formula	system	functional	remark	Arrhenius activation energy for molecular desorption (250 °C) [eV]	log10[k_des,mol (s⁻¹)] at 150 °C	log10[k_des,mol (s⁻¹)] at 250 °C	log10[k_des,mol (s⁻¹)] at 350 °C
amorphous SiO2 surface with an OH density of 4.1 nm⁻²	methoxo(methyl)bis(methylcyclopentadienyl)hafnium adsorbed on a full inhibitor layer of (dimethylamino)trimethylsilane (bound by SiMe3(NMe2) + H* → SiC3H9* + C2H7N; 2.8 per nm²), less one molecule per cell,, 1.45 nm² cell	transition-state theory on optB88-vdW//r2SCAN+rVV10	not checked against measurements; one patch of a glass that a learned potential made; the slab has a lower form; with estimated vibrations	1.15	5.0	7.7	9.4